| formula | space group | system | functional | surface formation energy [J m⁻²] | experiment |
|---|---|---|---|---|---|
| alpha-cristobalite SiO2 | P41212 | (100) surface, 7.6 Å film | rigid-ion Morse (force field) | 1.63 | SiO2 (amorphous): mean surface energy 0.27 J/m² (surface enthalpy) |